DFT results

Task: estimate the optB88-vdW on rev-vdW-DF2 geometries result for an ordered monolayer of the sulfonic acid C6H6O3S (R-SO3H → RSO3* + ½ H2, R = phenyl) on bare Cu(111) (4.55 molecules per nm², 2 per cell) (remark: not checked against measurements; noisy by about 0.05 eV).
Answer: work function of the unfunctionalized surface 5.08 eV

Q: What does rev-vdW-DF2 give for an ordered monolayer of the thiol C18H38S (R-SH → RS* + ½ H2, R = octadecyl) on pristine Au(111) (5.49 molecules per square nanometre, with 2 in the computational cell) (remark: not checked against measurements; without the herringbone reconstruction)?
A: The work function of the unfunctionalized surface is 5.48 eV.